Calculated properties

1. hexagonal Mg3NiIn3Ge2 in P-62m, (10-10)-oriented surface, film thickness 6.3 Å: r2SCAN+rVV10 surface energy 0.85 J/m2
2. TaNb2O6 in P42/mnm, (101) surface, 8.6 Å film: optB88-vdW (remark: doubtful: it includes the strain energy of another functional's geometry) surface energy 1.79 J/m2
3. orthorhombic Ta2Au in Fmmm, (010)-oriented surface, film thickness 10.6 Å: HSEsol (remark: doubtful: it includes the strain energy of another functional's geometry) surface energy 2.55 J/m2
4. orthorhombic TiMoAl2 in Imm2, (010)-oriented surface, film thickness 12.6 Å: DFT-HSE06 (remark: doubtful: it includes the strain energy of another functional's geometry) surface energy 2.00 J/m2
5. orthorhombic CoAsS in Pmn21, (010)-oriented surface, film thickness 13.6 Å: SevenNet-l3i5 (machine-learned potential) surface energy 1.67 J/m2
6. tetragonal RuNi4 in I4/m, (110)-oriented surface, film thickness 7.9 Å: DFT-r2SCAN surface energy 2.69 J/m2
7. FrGaP in Immm, (100) surface, 3.9 Å film: DFT-r2SCAN surface energy 0.45 J/m2
8. SrCo4Ge6 in I-42m, (001) surface, 4.3 Å film: DFT-PBEsol surface energy 1.56 J/m2
9. orthorhombic ordered Cd0.2Hg0.8S0.4Se0.6 in Imm2, (100)-oriented surface, film thickness 8.5 Å: BEEF-vdW (remark: doubtful: it includes the strain energy of another functional's geometry) surface energy 0.21 J/m2
10. monoclinic LaSb2 in P21/c, (010)-oriented surface, film thickness 10.9 Å: DFT-r2SCAN (remark: doubtful: it includes the strain energy of another functional's geometry) surface energy 0.68 J/m2
11. tetragonal CoPt2Ni in P4/mmm, (110)-oriented surface, film thickness 3.8 Å: SevenNet-l3i5 (machine-learned potential) surface energy 1.84 J/m2
12. Pd2Te in I4/mmm, (001) surface, 4.1 Å film: DFT-r2SCAN surface energy 1.29 J/m2
13. Rb2SnZn2Te4 in C2/m, (010) surface, 8.9 Å film: r2SCAN+D3(BJ)+SOC (remark: doubtful: it includes the strain energy of another functional's geometry) surface energy 0.35 J/m2
14. Sr5CaZn4 in P4/mmm, (101) surface, 11.3 Å film: DFT-PBEsol surface energy 0.69 J/m2
15. tetragonal FePt4 in I4/m, (110)-oriented surface, film thickness 4.3 Å: HISS (remark: doubtful: it includes the strain energy of another functional's geometry) surface energy 2.30 J/m2
16. MgPtPdAl in F-43m, (110) surface, 17.4 Å film: optB88-vdW (remark: doubtful: it includes the strain energy of another functional's geometry) surface energy 1.32 J/m2